r²SCAN gives TaTiC2 [Pmmn] a volume per atom of 10.6 Å3/atom.
HSE predicts that tetragonal NaAgCdSnS$_4$ [I$\bar{4}$, No. 82] (lattice parameters set to NaAgZnSnS$_4$ values) has a theoretical band gap E$_g$ of 2.16 eV.
PET-OMat-S (machine-learned potential) predicts that In3AlSb3As [Cm] has a Θ$_D$ (elastic) of 214.9 K.
DFT-LDA gives In2GaBi3 [I-4m2] a formation energy of 0.02 eV per atom.
GGA-PBEsol gives orthorhombic BaCo$_2$Sb$_2$ [Fmmm, No. 69] a volume per atom of 22.0 Å3/atom.
HSE gives triclinic LuIn$_3$O$_4$F$_4$ [P1, No. 1] (remark: doubtful: it includes the strain energy of another functional's geometry) an excess enthalpy over a mechanical mixture of P21/c InOF and P21/c LuOF of 10.19 meV/atom.
r2SCAN+D3(BJ) predicts that monoclinic SnHfV$_2$S$_8$ [P2/m, No. 10] (lattice parameters set to SnHfNb$_2$S$_8$ values) has a N(E) within ~0.4 eV of E$_F$ of 0.394 states/eV per atom, a spin polarization near E$_F$ of 76.42 % and a largest atomic spin magnetic moment of 1.262 Bohr magnetons.
PET-MAD-S 1.6 (machine-learned potential) predicts that monoclinic Ra$_2$YBiO$_6$ [C2/m, No. 12] (remark: without LO-TO splitting) has a highest-frequency Γ mode without LO–TO splitting of 634 cm-1.
GGA-PBEsol predicts that hexagonal AuCuAl$_2$O$_4$ [P$\bar{6}$m2, No. 187] has a lowest zone-center optical phonon frequency (negative if imaginary) of 71.62 cm-1, an average high-frequency dielectric constant of 7.295, a κ$_l$,avg (300 K) of 34.29 W m-1 K-1, a κ$_{lat}$ ⊥ c at 300 K of 39.85 W m-1 K-1, a κ$_{ph}$ ∥ c at 300 K of 23.17 W m-1 K-1 and an average κ$_L$ at 300 K (isotopically pure) of 34.52 W m-1 K-1.
r²SCAN predicts that cubic MgRuPdIn [F$\bar{4}$3m, No. 216] (-1.6% equibiaxial strain in (111)) has a N(E) within ~0.2 eV of E$_F$ of 0.386 states/eV per atom, an average electron speed at the Fermi level of 6.074 10⁵ m/s, an elastic strain energy of 7.773 meV/atom and an average of the two in-plane principal stresses (tension taken as positive) of -5.008 GPa.
GGA-PBEsol predicts that orthorhombic Ba$_2$Bi$_3$ [Immm, No. 71] (+1% equibiaxial strain in (001)) (remark: without LO-TO splitting) has a highest-frequency Γ mode without LO–TO splitting of 105 cm-1.
GGA-PBEsol gives cubic ZrZnGa [F$\bar{4}$3m, No. 216] (remark: doubtful) an intrinsic resistivity at 300 K of 107.0 μΩ·cm.
r²SCAN predicts that ferroelectric LiNbO3 [R3c] (+3.6% shear strain between [0001] and [1-100]) has a static k value of 33.5. As measured, unstrained LiNbO3 (R3c) has a static permittivity of 28 (single crystal, along polar axis).
r²SCAN predicts that monoclinic CaBiS$_2$Br [C2/m, No. 12] (+2% equibiaxial strain in (010)) has a largest Br–ligand distance in the first coordination shell of 2.866 Å and an out-of-plane strain ε$_⊥$ for the (010) orientation of -0.843 %.
r²SCAN gives tetragonal CsKTl$_2$Pb$_2$ [P4mm, No. 99] a bulk modulus B of 14 GPa.
MEAM (force field) gives orthorhombic Pd$_3$Cu$_5$ [Cmmm, No. 65] (+1.6% [001] uniaxial strain) (remark: without LO-TO splitting) a highest-frequency Γ mode without LO–TO splitting of 205 cm-1.
HSE gives Sc3ZnAlIn [I4/mmm] a volume per atom of 20.1 Å3/atom.
r2SCAN+D3(BJ) predicts that monoclinic Ti$_2$Pt$_2$S$_3$Se$_5$ [Pm, No. 6] (+0.75% [001] uniaxial strain) has a volume per atom of 21.0 Å3/atom.
r²SCAN predicts that rhombohedral SrBi$_2$HfO$_6$ [R3, No. 146] (9 GPa) (remark: without LO-TO splitting) has a highest-frequency Γ mode without LO–TO splitting of 668 cm-1.
r²SCAN predicts that monoclinic Fe$_2$Al$_3$Ga [C2, No. 5] (-1% equibiaxial strain in (001)) has an a-axis lattice constant of 4.538 Å, a cell length b of 7.657 Å, a lattice parameter c of 4.826 Å, a calculated density of 5.873 g/cm3, a mean nearest-neighbour distance of 2.487 Å and a min. Ga–1NN distance of 2.498 Å.
r²SCAN predicts that monoclinic yttrium oxide [C2/m, No. 12] has a min. Y–1NN distance of 2.186 Å and a largest Y–ligand distance in the first coordination shell of 2.710 Å.
r²SCAN gives monoclinic Na$_3$In$_3$Se$_4$S$_2$ [C2/m, No. 12] a formation energy of -1.03 eV per atom.
r²SCAN gives tetragonal TaWRu$_4$Pt$_2$ [I4/mmm, No. 139] (remark: without LO-TO splitting) a highest-frequency Γ mode without LO–TO splitting of 255 cm-1.
r2SCAN+rVV10+SOC gives monoclinic Tl$_2$CdSnTe$_3$Se [Cm, No. 8] a theoretical band gap E$_g$ of 0.00 eV.
PBEsol+D3(BJ) predicts that rhombohedral MgS$_2$O$_6$ [R3, No. 146] (remark: doubtful) has a direction-averaged hole mass m$_h$ (harmonic mean) of 2.692 m_e.
r²SCAN gives MgZrN2 [R-3m] (at 15 GPa) a volume strain ε$_V$ of -6.629 %.
DFT-LDA gives orthorhombic TaMo$_5$ [Cmmm, No. 65] a N(E) within ~0.2 eV of E$_F$ of 0.528 states/eV per atom.
PET-OMat-S (machine-learned potential) gives InGa5AlAs7 [R3m] a Voigt–Reuss–Hill shear modulus of 34.99 GPa, a polycrystalline Young's modulus (Hill) of 87.33 GPa, an elastic stiffness c11 of 108.9 GPa, an elastic stiffness c12 of 34.40 GPa, an elastic stiffness c13 of 28.08 GPa and an elastic stiffness c33 of 121.1 GPa.
HSE06+D3(BJ) gives hexagonal C$_6$N$_6$O$_3$ [P6$_3$/m, No. 176] (2 GPa) a theoretical band gap E$_g$ of 3.46 eV.
AM05 predicts that monoclinic KNaTeBr$_4$Cl$_2$ [C2, No. 5] (remark: doubtful: it includes the strain energy of another functional's geometry) has a formation energy of -1.07 eV per atom.
vdW-DF-cx predicts that monoclinic ScSb$_3$Se$_4$S$_2$ [Pm, No. 6] has a volume per atom of 25.1 Å3/atom.
r²SCAN gives cubic Ti$_2$WNi [Fm$\bar{3}$m, No. 225] (+0.5% [001] uniaxial strain) a calculated density of 9.657 g/cm3, a mean nearest-neighbour distance of 2.663 Å, a min. Ti–1NN distance of 2.663 Å, a largest Ti–ligand distance in the first coordination shell of 2.663 Å and a mean lateral strain ε$_{lat}$ of -0.144 %.